Simulation summary

Task: estimate the DFT (r2SCAN) result for orthorhombic In2 Sc3 Zn3 (space group Cmcm).
Answer: resistivity times mean free path along worst axis 20.5 ×10⁻¹⁶ Ω m² and spin polarisation of current 10 %

Task: estimate the DFT (r2SCAN) result for Na2Lu3(TeO3)4I3 (space group P2/c).
Answer: hole mass (along b) 0.51 m_e and hole mass (along c) 0.56 m_e